DFT results

According to r2SCAN, Co1 Ge2 Si2 Zr1 (R3m) has a V/N of 16.3 A^3/atom.